Formula & Method & Remark & E$_f$ [CH$_4$(g)/H$_2$O(g)/H$_2$(g) reference] [eV] \\
\hline
CHCCH(CH)O adsorbed on Rh(100) & r²SCAN+rVV10//rev-vdW-DF2 & the same calculation in rev-vdW-DF2 missed its lab check & 4.74 \\